Computed values

GGA-PBEsol run on HfSnS4 in P21 finished: enthalpy of formation = -0.88 eV per atom
r2SCAN meta-GGA run on GeSSe in P2/m, two-dimensional (2D) nanosheet, 1 monolayer (remark: doubtful: it includes the strain energy of another functional's geometry) finished: enthalpy of formation = -0.19 eV per atom
rSCAN run on Na2Ag4S3 in C2/m (remark: doubtful: it includes the strain energy of another functional's geometry) finished: enthalpy of formation = -0.52 eV per atom
GGA-PBE run on zinc-blende ScN (remark: doubtful: it includes the strain energy of another functional's geometry) finished: enthalpy of formation = -1.64 eV per atom [expt.: ScN (Fm-3m): formation enthalpy = -75 kcal/mol (298 K)]